{"compound": "reduced-density amorphous InGaZnO4 (ρ = 4.75 g cm⁻³)", "system": "O atom (neighbours Zn at 1.97 Å (which has 3 O), Zn at 2.06 Å (4 O), In at 2.13 Å (5 O), In at 2.28 Å (5 O); 5.88 Å from the defect) at an O vacancy (charge +1; the missing O was bonded to 2 In, 1 Ga and 1 Zn; nearest metals Ga at 1.9 Å, Zn at 2.4 Å, In at 2.7 Å, In at 2.8 Å and Zn at 3.4 Å)", "method": "HSE06 on r²SCAN geometries", "remark": "a learned potential made the glass; this form is never the stable one in HSE06", "s-projected atomic spin population (PAW sphere) [electrons]": 0.006, "l = 1 projected spin population in the atom's PAW augmentation sphere [electrons]": 0.071}